Formula  Symmetry  Theory  Elastic shear modulus [GPa]  Young modulus [GPa]
CrVN2  P-6m2  r²SCAN  232  546
K2ZnZrS4  Cm  r²SCAN  25  62
Li2MgSiTe4  I-4  r²SCAN  12  30
Pb₁₁In₆SnTe₁₂I₆  Cm  r²SCAN+rVV10  12  32
CsYTi₂O₆  P4/mmm  r²SCAN+rVV10  50  125
Sr₂ThGe₄O₁₂  P4/nbm  r²SCAN  52  135
AlW₂O₆  P1̄  r²SCAN  137  352
Ba₆Ge₃B₄N₄  Pm  r²SCAN+rVV10  27  67
Rb4Ni11O24  P-1  r²SCAN+U  32  82
RhGaAl  F4̄3m  r²SCAN  30  83.8
Hf₂ZrCN₂  P6₃/mmc  r²SCAN  193  465
GaOsO4  C2/m  r²SCAN  82  216
Cs₂InBTe₅  Cc  r²SCAN+rVV10  7  18
ordered Ge₂.₅Si₀.₅As₂  C2/m  r²SCAN  14  35
GdHO  Pnma  r²SCAN  67  168
RhAl₂  I4/mmm  PBEsol  50  137
Cm3TaO7  Ama2  r²SCAN  74  187
ThMnCu₄  F4̄3m  r²SCAN  45  120
Ac₂CuO₄  I4/mmm  r²SCAN  71  183
Hf₄P₃N₂  P6₃/mmc  r²SCAN  87  221
Mo₄Cr₄Tc₄Si₂₃  P1  r²SCAN  162  391
Cs₄HfSeS₃  P4̄3n  r²SCAN+rVV10  5  15
1T-TaSe₂  -  r²SCAN+rVV10  31  74
Gd2Mn2O7  Ima2  r²SCAN  92  238